First-principles data

interstitial H near the interface of Si3N4 on GaN(1-100), 5.8 Å into the GaN from interface 2, bonded to 1 Ga + 1 N at charge +1, bonded to 3 Ga at charge -1 | DFT-HSE06 (remark: one site in one model; a metastable level; the H stays a proton, with its electrons on the stack's own atoms; this method missed its lab check) | Et − Ev (0/-1), GaN 2.07 eV | trap level (0/-1) below EC of GaN 1.15 eV | 0/-1 CTL referenced to the VBM of amorphous Si3N4 1.10 eV | (0/-1) charge transition level below the CBM of amorphous Si3N4 3.34 eV